Simulation summary

r2SCAN gives Nd2Cu2Hg [Cmmm] a mass density of 9.04 g/cc, an energy relative to competing phases of 6 meV atom⁻¹ and a total density of states (TDOS) at E_F of 0.81 per eV per atom. r2SCAN predicts that SnZn2Se4 [I-42m, #121] has a mass density of 5.19 g/cc, an energy relative to competing phases of 19 meV atom⁻¹ and an E_coh of 2.97 eV/atom. r2SCAN gives ZrZn2 [P63/mmc] a mass density of 7.40 g/cc, an energy relative to competing phases of 9 meV atom⁻¹ and an E_coh of 3.23 eV/atom. In experiments on ZrZn2 (cubic, Fd-3m), the density is 7.16 g/cm³. r2SCAN0 gives TaDyO4 [P2/c, #13] a mass density of 9.36 g/cc and an energy relative to competing phases of -72 meV atom⁻¹. r2SCAN gives SnZrO3 [R3m, #160] a mass density of 5.83 g/cc, an energy relative to competing phases of 149 meV atom⁻¹ and an E_coh of 6.15 eV/atom. r2SCAN predicts that CoY3 [Pnma, #62] has a mass density of 5.12 g/cc, an energy relative to competing phases of 28 meV atom⁻¹, an E_coh of 4.30 eV/atom and a total density of states (TDOS) at E_F of 0.98 per eV per atom. r2SCAN+D4 predicts that IrZrLa [P4/nmm, #129] has a mass density of 9.49 g/cc, an energy relative to competing phases of -28 meV atom⁻¹ and a total density of states (TDOS) at E_F of 1.09 per eV per atom. r2SCAN+U predicts that Ca2Cu3O5 [Cmmm] has a mass density of 4.94 g/cc and an energy relative to competing phases of 29 meV atom⁻¹. rev-vdW-DF2 gives InS [P6_3/mmc, #194] a mass density of 4.61 g/cc and an energy relative to competing phases of 15 meV atom⁻¹. Experiment gives InS (orthorhombic, Pnnm) a density of 5.2 g/cm³ (298 K). r2SCAN gives ordered In1.5Al0.5O3 [R-3, #148] a mass density of 6.56 g/cc, an energy relative to competing phases of 25 meV atom⁻¹ and an E_coh of 4.97 eV/atom. r2SCAN predicts that chalcopyrite-type ZnSiP2 has a mass density of 3.41 g/cc, an energy relative to competing phases of -156 meV atom⁻¹ and an E_coh of 3.63 eV/atom. Measurements on ZnSiP2 (I-42d) find a density of 3.39 g/cm³ (X-ray). HSE06 gives Ta3O8 [Pmc2_1, #26] a mass density of 7.55 g/cc and an energy relative to competing phases of 117 meV atom⁻¹. r2SCAN+rVV10 gives InCdSbTe [R3m, #160] a mass density of 5.70 g/cc, an energy relative to competing phases of 17 meV atom⁻¹ and an E_coh of 2.66 eV/atom. r2SCAN gives tetragonal perovskite TiBaO3 a mass density of 5.97 g/cc, an energy relative to competing phases of -39 meV atom⁻¹ and an E_coh of 6.46 eV/atom. As measured, TiBaO3 (P4mm) has a density of 6 g/cm³ (tetragonal). r2SCAN+U+rVV10 gives CaTiB2O6 [R-3, #148] a mass density of 3.30 g/cc and an energy relative to competing phases of 2 meV atom⁻¹. r2SCAN+rVV10 gives Ga4Sb3As [I-42m] a mass density of 5.56 g/cc, an energy relative to competing phases of 15 meV atom⁻¹ and an E_coh of 3.20 eV/atom. r2SCAN predicts that alpha-V2Mg2O7 has a mass density of 3.39 g/cc, an energy relative to competing phases of -10 meV atom⁻¹ and an E_coh of 5.75 eV/atom. Measurements on V2Mg2O7 (phase not stated) find a density of 3.1 g/cm³ (298 K). r2SCAN gives LuFe6Sn6 [P6/mmm] a mass density of 9.01 g/cc, an energy relative to competing phases of 59 meV atom⁻¹, an E_coh of 4.05 eV/atom and a total density of states (TDOS) at E_F of 0.42 per eV per atom. r2SCAN gives Be2Zr3B4 [C2/m, #12] a mass density of 5.52 g/cc, an energy relative to competing phases of 12 meV atom⁻¹, an E_coh of 6.28 eV/atom and a total density of states (TDOS) at E_F of 0.29 per eV per atom. r2SCAN predicts that Y5As4S [Immm, #71] has a mass density of 5.37 g/cc, an energy relative to competing phases of 5 meV atom⁻¹, an E_coh of 5.44 eV/atom and a total density of states (TDOS) at E_F of 0.18 per eV per atom. r2SCAN+U gives 4H-Mn2SrBaO6 a mass density of 5.86 g/cc and an energy relative to competing phases of 2 meV atom⁻¹. r2SCAN gives RuMo2Nb3 [P-3m1, #164] a mass density of 9.67 g/cc, an energy relative to competing phases of 1 meV atom⁻¹, an E_coh of 6.38 eV/atom and a total density of states (TDOS) at E_F of 0.61 per eV per atom. r2SCAN gives Ba2Mn2Bi2O [P63/mmc] a mass density of 6.72 g/cc, an energy relative to competing phases of -40 meV atom⁻¹ and an E_coh of 3.82 eV/atom. r2SCAN+rVV10 gives In2BaP2 [P6_3/mmc, #194] a mass density of 5.14 g/cc, an energy relative to competing phases of 6 meV atom⁻¹ and an E_coh of 3.69 eV/atom.